Simulation summary

CrW3C2N2 (P3m1) by PET-OMat-S (machine-learned potential) → mean atomic volume 10 Å^3/atom
TaNb5N6 (R3) by rev-vdW-DF2 (remark: doubtful: it includes the strain energy of another functional's geometry) → E_form -0.9 eV/atom
NaLi2CrO4 (I-42m) by DFT (r2SCAN) → E_form -2.1 eV/atom
Sn2NiPd3Sb6 (R-3, rhombohedral) by MACE-MPA-0 (machine-learned potential) → lowest zone-center optical phonon frequency (negative if imaginary) 44.56 cm^-1